Simulation summary

crystal  symmetry  functional  formation energy from the elements [eV/atom]
SrRh₆As₄  P-6m2  DFT-PBE  -0.61
AgCuF₃  C2/c  DFT-r2SCAN  -1.58